With DFT (PBEsol), we obtain for SiTiN [Pmn2<sub>1</sub>, orthorhombic] a V/N of 12.0 Å^3/atom.
With rev-vdW-DF2, we obtain for TiWS<sub>2</sub>Te<sub>2</sub> [P3m1, trigonal] a V/N of 22.0 Å^3/atom.
With DFT (PBE), we obtain for Hf<sub>2</sub>WVO<sub>8</sub> (hafnium tungsten vanadium oxide) [C2/m, monoclinic] (biaxial ε<sub>∥</sub> = -2%, (001) plane) a V/N of 11.9 Å^3/atom.
Calculations on RuPdZn<sub>2</sub> intermetallic [Pmm2, orthorhombic] (biaxial ε<sub>∥</sub> = -0.5%, (010) plane) with DFT-LDA yield a V/N of 13.3 Å^3/atom.